PET-OMat-S (machine-learned potential) gives monoclinic RuSiTe4 (P21/c) (periodic 1/1 multilayer) a volume of 24.9 Å³ per atom. DFT (PBEsol) predicts that Sc2IrCo (Fm-3m) has a lattice constant a of 6.283 Å, a density of 9.135 g/cm³, a mean distance to the nearest neighbour of 2.720 Å and a mean distance from Co to its 8 nearest neighbours of 2.720 Å. HSE06 hybrid DFT predicts that monoclinic ordered Cs0.5Rb0.5CN (Pm) (periodic 1/1 multilayer) has a density of 3.062 g/cm³, a mean distance to the nearest neighbour of 1.833 Å, a lattice constant a of 4.193 Å, a lattice constant b of 5.746 Å, a lattice constant c of 6.109 Å and a β of the conventional cell of 94.91 °. MACE-MPA-0 (machine-learned potential) gives YbPtPb2 (P4/mmm) an energy of formation of -0.39 eV per atom. RPA@r2SCAN gives cubic NbIrSi (F-43m) an energy of formation of -0.70 eV per atom. HSE06 hybrid DFT gives rhombohedral SmScAs2 (R-3m) a net moment of 1.25 μB per atom. DFT (PBEsol) gives Fe2Pt2NiAuCu2 (P-4m2) (2 + 2 superlattice) an energy of formation of -0.08 eV per atom. PET-OMat-S (machine-learned potential) gives cubic ordered BaMg0.75Cd0.25 (Im-3m) an energy of formation of -0.11 eV per atom. r2SCAN meta-GGA gives orthorhombic TaTiW2 (Pmmm) (periodic 3/3 multilayer) a calculated band gap of 0.00 eV. TM predicts that MgZnC (P4/nmm) (3 + 3 superlattice) has an onset of strong absorption (10 per μm) of 2.070 eV, a reflectance at 589 nm of 34.25 %, a refractive index at 589 nm of 3.751, an extinction coefficient at 589 nm of 0.498, a refractive index at 193 nm of 1.930 and an extinction coefficient at 193 nm of 2.487. r2SCAN meta-GGA gives tetragonal Fe2Co4ZnSi (P4/nmm) (periodic 2/2 multilayer) a net moment of 1.32 μB per atom. r2SCAN meta-GGA predicts that cubic TiRhNi4 (F-43m) has an energy of formation of -0.27 eV per atom. r2SCAN meta-GGA gives cubic PtGeSe (P213) a hole mass (harmonic mean over directions) of 0.280 m_e. HSE06 hybrid DFT predicts that orthorhombic Ru2NiPt8Au (Pmm2) (periodic 2/2 multilayer) has a net moment of 0.76 μB per atom. rev-vdW-DF2 predicts that a sheet of FeCl2 (two layers, parallel, Cl over a deeper Cl) has a net moment of 1.33 μB per atom. optB88-vdW gives orthorhombic V3Ru (Cmcm) (remark: doubtful: it includes the strain energy of another functional's geometry) an energy of formation of -0.30 eV per atom.